Computed values

Crystal & Space group & Method & Median ħω of optical transitions [eV] \\
\hline
HfSn2GeO8 & Immm & TASK & 11.38 \\